{"formula": "one Au atom on a perfect, vacancy-free 1T-HfS2 ML sheet (freestanding)", "case": "transition-state structure for through-plane migration across the sheet", "xc": "r2SCAN+rVV10", "remark": "the spin state depends on the k-mesh", "local magnetic moment on the Au atom from Hirshfeld partitioning [μB]": 0.01, "total spin magnetic moment [μB]": 1}